DFT results

Compound  System  Theory  Remark  Defect effective U parameter centered on charge state -2 [eV]  Defect effective U parameter centered on charge state -3 [eV]
vacant Si site near the interface of SiO2 on 4H-SiC(1-100)  in 4H-SiC, 2.8 Å from interface 1, site coordinated by 4 C  TASK  one site in one model; the same calculation in HSE06 missed its lab check  0.67  0.66